- LaAlGe in I41md, (110) surface, 7.6 Å film: SevenNet-0 (machine-learned potential) E_surf 0.77 J/m²
- monoclinic TaAs2 in C2/m, (100) surface, film thickness 12.2 Å: DFT-PBEsol E_surf 1.73 J/m²
- cubic VNiP in F-43m, (110) surface, film thickness 5.7 Å: PET-OMat-S (machine-learned potential) E_surf 1.26 J/m²
- L10 IrV in P4/mmm, (110) surface, film thickness 5.8 Å: DFT-r2SCAN (remark: doubtful: it includes the strain energy of another functional's geometry) E_surf 3.22 J/m²
- hexagonal Ti2NBr in P-6m2, (11-20) surface, film thickness 4.6 Å: DFT-PBE E_surf 0.55 J/m²
- hexagonal NbSiC2 in P63mc, (10-10) surface, film thickness 8.3 Å: SevenNet-0 (machine-learned potential) E_surf 1.84 J/m²
- cubic Fe3Ge in Pm-3m, (111) surface, film thickness 4.2 Å: DFT-PBEsol E_surf 1.88 J/m²
- orthorhombic HfTiNbN3 in Imm2, (010) surface, film thickness 8.7 Å: DFT-PBEsol E_surf 1.60 J/m²
- β-Si3N4 in P63/m, (0001) surface, 5.8 Å film: DFT-r2SCAN E_surf 2.91 J/m²; vs experimental value: Si3N4 (phase not stated): mean surface energy = 1.8 J/m² (powder, clean, not oxidised)
- tetragonal SnGeO4 in I41md, (110) surface, film thickness 4.7 Å: DFT-PBE E_surf 0.79 J/m²
- face-centered cubic Ag, (111) surface, film thickness 4.7 Å: DFT-PBE (remark: doubtful: it includes the strain energy of another functional's geometry) E_surf 0.73 J/m²; vs experimental value: Ag (Fm-3m): mean surface energy = 1.13 J/m² (solid-vapor interface)
- monoclinic In2AlPAs2 in Cm, (010) surface, film thickness 4.2 Å: MACE-MPA-0 (machine-learned potential) E_surf 0.48 J/m²
- HgSO4 in Pmn21, (100) surface, 6.6 Å film: SevenNet-l3i5 (machine-learned potential) E_surf 0.20 J/m²
- orthorhombic BiTaTe4 in Pmn21, (100) surface, film thickness 5.8 Å: PW91 (remark: doubtful: it includes the strain energy of another functional's geometry) E_surf 0.34 J/m²
- orthorhombic Sn2S3Te in Imm2, (110) surface, film thickness 10.9 Å: DFT-PBEsol (remark: doubtful: it includes the strain energy of another functional's geometry) E_surf 0.38 J/m²
- Au3CuIn2 in P4mm, (110) surface, 5.0 Å film: WC (remark: doubtful: it includes the strain energy of another functional's geometry) E_surf 0.79 J/m²